Simulation summary

When Ca3Zn2CdS3Se3 (P31m) is calculated with DFT-PBEsol, the volume is 27.2 Å³/atom.
When Ge7C (Amm2) is calculated with DFT-r2SCAN, the volume is 20.0 Å³/atom.
When GeSiCSn (Pmn21) (+2% uniaxial strain along [001]) is calculated with DFT-PBEsol, the theoretical band gap E_g is 0.00 eV.
We ran DFT-PBEsol on Ta2NbVO10 (Pm) (remark: doubtful) and found that its hole effective mass (harmonic mean over directions) is 3.077 m_0.
When paraelectric NbLiO₃ (-1.5% biaxial strain in the (0001) plane) is calculated with rev-vdW-DF2, the strain energy is 4.284 meV per atom and the mean in-plane stress σ_∥ (positive = tensile) is -4.236 GPa.
We ran revTPSS on CrTaN₂ (P6̄m2) (at 6 GPa) and found that its electronic density of states near the Fermi level (within about 0.2 eV) is 0.603 states/eV per atom, its Fermi velocity averaged over the Fermi surface is 2.032 10⁵ m/s, its spin polarization ratio near the Fermi energy is 78.89 % and its maximum spin magnetic moment on a single atom is 0.865 μB.
We ran EAM (force field) on PdCuAgCo (P3m1) (+0.8% biaxial strain in the (0001) plane) and found that its strain energy is 1.010 meV per atom and its mean in-plane stress σ_∥ (positive = tensile) is 1.264 GPa.
When HfSn₂SiO₈ (Cmm2) is calculated with DFT-PBE (remark: doubtful: it includes the strain energy of another functional's geometry), the ΔH_f is -2.27 eV atom⁻¹.